First-principles data

At the DFT (LDA) level, orthorhombic As2 Ga1 In3 Sb2 (Fmm2) ((001) plane strained biaxially by +1.5%) shows a ΔE vs. the undeformed cell of 3.019 meV per atom and a mean in-plane stress (negative in compression) of 1.071 GPa. According to PET-MAD-S 1.6 (machine-learned potential), monoclinic Mo2 V7 (C2/m) ((100) plane strained biaxially by +2.25%) has a ΔE vs. the undeformed cell of 10.76 meV per atom and a mean in-plane stress (negative in compression) of 5.495 GPa. According to DFT-r2SCAN, orthorhombic Al6 Ta1 V1 (Cmmm) ((010) plane strained biaxially by +2%) (remark: doubtful) has a ΔE vs. the undeformed cell of 12.57 meV per atom. At the GFN1-xTB (tight binding) level, tetragonal Al2 As3 Ga2 N1 (P-4m2) ((001) plane strained biaxially by +1.5%) shows a ΔE vs. the undeformed cell of 2.631 meV per atom and a mean in-plane stress (negative in compression) of 1.387 GPa.